{"formula": "ordered Cd0.5Hg0.5Te", "sg": "P2_1/c", "case": "freestanding sheet, 2 ML", "xc": "LDA", "direction-averaged hole mass mh (harmonic mean) [m₀]": 0.292}
{"formula": "ZnSnP2", "sg": "Fdd2", "xc": "PBEsol", "direction-averaged hole mass mh (harmonic mean) [m₀]": 0.145}